* SiOCH, modeled as methylated amorphous SiO2 with 2.8 Si-CH3 and 1.4 OH per nm², reaction Hacac → acac* + H* (by O-H scission, opening one of the surface's Si-O bonds; Hacac = acetylacetone (enol)), supercell area 1.45 nm², p_gas = 10 Pa: transition-state theory on rev-vdW-DF2//r2SCAN+rVV10 (remark: this method missed its lab check on sticking probabilities; a lower path may exist; one patch of a glass that a learned potential made; the slab may have a lower form; with estimated vibrations) common logarithm of the forward reaction rate coefficient (per second, from the adsorbed state) at 250 °C -4.2